## TaWS2Se2 in Cm
rVV10 results
remark: without LO-TO splitting
highest zone-center phonon: 354 cm-1

## Ni2Pt4Co3 in C2/m
EAM (force field) results
remark: without LO-TO splitting
highest zone-center phonon: 249 cm-1